amorphous SiO2 surface with an OH density of 4.1 nm⁻², etch step (*O)3Si(OH) + COF2(g) → (*O)3SiF + COF(OH)(g) (COF2 replacing OH), at a site where one Si atom starts bonded to O at 1.59, O at 1.61, O at 1.64, O at 1.65 Å, 1.45 nm² cell / transition-state theory on ωB97M-V//r2SCAN+rVV10 with a CCSD(T) cluster correction (remark: r2SCAN+rVV10 missed its lab check on barriers; one patch of a glass that a learned potential made; one site of one small amorphous model; the surface is metastable, as it has a lower form) / common logarithm of the reaction frequency per free site in s⁻¹ at 25 °C, gas supplied at 1 Torr -19.7 / common logarithm of the reaction frequency per free site in s⁻¹ at 250 °C, gas supplied at 1 Torr -11.2 / common logarithm of the reaction frequency per free site in s⁻¹ at 600 °C, gas supplied at 1 Torr -6.5 / log10 of the rate constant (s⁻¹) from the adsorbed state at 25 °C -15.3 / log10 of the rate constant (s⁻¹) from the adsorbed state at 250 °C -4.0 / log10 of the rate constant (s⁻¹) from the adsorbed state at 600 °C 2.0
*BF2 → *BF + *F over Ru(0001) / r2SCAN+rVV10//rev-vdW-DF2 (remark: not checked against measurements) / ΔE of reaction with adsorbates at infinite separation 0.10 eV
free-standing α-Al2O3(11-20) thin film (corundum, R-3c, 6 cation layers), indexed on a 4.8 × 4.8 × 13.0 Å cell, with 2 × (O replaced by 2 F) on each face per 36 Å² cell / r2SCAN+rVV10 (remark: not checked against measurements) / surface excess stress parallel to the cell edge of length 5.12 Å (positive values indicate tension) -1.32 N/m / in-plane surface stress normal to the 5.12 Å lattice vector (positive = tensile) 1.20 N/m / absolute off-diagonal component of the surface stress tensor, with one axis along the 5.12 Å cell edge 0.95 N/m
ZnMe2 adsorbed on hydroxylated monoclinic HfO2(-111), with 2.3 terminal OH and 2.3 bridging OH per nm², coverage 0.76 per nm², intact / HSE06-D3//r2SCAN+rVV10 (remark: not checked against measurements) / adsorption energy (negative if bound) -1.19 eV
pristine (100) face of TiN, ordered monolayer of the phosphonic acid C8H19O3P (R-PO(OH)2 → RPO3H* + ½ H2, R = octyl), 3.2 molecules per nm², 2 per cell / rev-vdW-DF2 (remark: this kind of calculation missed its lab check; such changes were mostly too negative) / work function difference (coated minus uncoated) 0.32 eV
an isolated pair of neutral B and Rh atoms, lowest electronic state found, the interaction energy over the bare nuclei's repulsion / scalar-relativistic r2SCAN (remark: not checked against measurements) / screening function of the repulsive pair potential at 0.4 Å 0.109 / screening function of the repulsive pair potential at 0.45 Å 0.0886 / screening function of the repulsive pair potential at 0.5 Å 0.0728 / screening function of the repulsive pair potential at 0.6 Å 0.0501 / screening function of the repulsive pair potential at 0.7 Å 0.0341 / screening function of the repulsive pair potential at 0.8 Å 0.0222
Cl atom loss from gaseous SOCl to form SO / B2GP-PLYP-D3(BJ)//ωB97X-D3(BJ) (remark: not checked against measurements) / BDE(0 K) 2.21 eV
the aqueous reaction HF + Si(OH)2(OSiH3)2 → SiH3(OH) + SiF(OH)2(OSiH3), undissociated molecules at 1 mol/L in pure water, no explicit solvent / ωB97M-V/SMD//B3LYP-D4 (remark: checked against only a few measurements; the continuum hydrates HF too weakly) / reaction Gibbs energy ΔrG at 25 °C -26.8 kJ mol⁻¹ / change in electronic energy on reaction -21.8 kJ mol⁻¹
SiH2(NEt2)2 adsorbed on Si(100)-(2×1), with one Cl on each dimer atom, coverage 0.42 per nm², intact / r2SCAN+rVV10 (remark: not checked against measurements) / adsorption energy (negative if bound) -0.51 eV
H atom loss from gaseous BiH2 to form BiH / PBE0-D3(BJ)//ωB97X-D3(BJ) (remark: not checked against measurements) / BDE(0 K) 2.10 eV
low-density amorphous structure of InGaZnO4 at 4.75 grams per cubic centimetre, O atom (neighbours Ga at 1.82 Å (which has 4 O), Zn at 1.95 Å (4 O), In at 2.08 Å (5 O); 3.28 Å from the defect) at an O vacancy (charge +1; the missing O was bonded to 2 In, 1 Ga and 1 Zn; nearest metals Ga at 2.1 Å, In at 2.1 Å, Zn at 2.6 Å, In at 2.6 Å and Zn at 3.5 Å) / HSE06 on r2SCAN geometries (remark: a learned potential made the glass; this form is never the stable one in HSE06) / integrated s spin density within the atom's PAW sphere 0.007 electrons / p-orbital spin population in the atom's PAW sphere 0.035 electrons
D024 HfPt3 (space group P63/mmc), r2SCAN structure / HSE06 + Boltzmann transport with a constant relaxation time (remark: the same calculation in r2SCAN missed its lab check on Hall coefficients for a constant mean free path; a component's sign depends on the scattering that is assumed) / ordinary low-field Hall coefficient RH for B ∥ a at 295 K (negative for electrons) 21.7 ×10⁻¹⁰ m³/C / low-field ordinary Hall coefficient RH at 295 K for B ∥ c 94.3 ×10⁻¹⁰ m³/C / 295 K ordinary Hall coeff. (low field, avg. over directions, − for electrons, + for holes) 45.9 ×10⁻¹⁰ m³/C